DFT results

formula; space group; case; functional; result
C10H8Br2Cl2Sb2Pt; P-1; -; rVV10; calculated band-gap energy 0.32 eV
monoclinic Sc2CoSiGe; C2/m; -; HSE06; electronic density of states near the Fermi level (within about 0.2 eV) 0.424 states/eV per atom
monoclinic Si2H8N2; P21/c; at 2 GPa; MACE-MPA-0+D3(BJ) (machine-learned potential); volume per atom 9.5 A^3/atom
trigonal Zr2PdMn3Al2; P3m1; +1.6% biaxial strain in the (10-10) plane, other dimensions held; PBEsol; net spin moment 0.99 μB/atom
cubic RhRu7; Fm-3m; -; r2SCAN; electronic density of states near the Fermi level (within about 0.2 eV) 0.978 states/eV per atom
trigonal Ca4TaNbO9; P3c1; -; MACE-MPA-0 (machine-learned potential); lowest ω_opt(Γ) (< 0 if imaginary) 59.72 cm-1
tetragonal Ni4Cd3Al; I4/mmm; -; vdW-DF-cx; volume per atom 14.0 A^3/atom
orthorhombic Ag3ZrSe4; Fmm2; -; HSE06; electronic density of states near the Fermi level (within about 0.4 eV) 0.570 states/eV per atom